Computed values

| crystal | symmetry | system | functional | result |
|---|---|---|---|---|
| intermetallic MgScPd5Pt | I2_12_12_1, orthorhombic | - | r²SCAN+SOC | electronic density of states near the Fermi level (within about 0.4 eV) 0.791 states/eV per atom |
| tantalum vanadium iron phosphide (TaVFe2P2) | Pmn2_1, orthorhombic | - | HSE03 | electronic density of states near the Fermi level (within about 0.4 eV) 0.291 states/eV per atom |
| L12 Fe3Ga | Pm-3m, cubic | point defect Mo_Fe, 1 in 24 | r2SCAN | electronic density of states near the Fermi level (within about 0.4 eV) 0.548 states/eV per atom; near-E_F spin polarization -32.62 %; total magnetic moment per cell 57.55 μB; largest local magnetic moment (spin contribution) 2.731 μB |
| β-MoB2 | - | point defect Cu_Mo, 1 in 8 | r²SCAN-L | electronic density of states near the Fermi level (within about 0.4 eV) 0.300 states/eV per atom |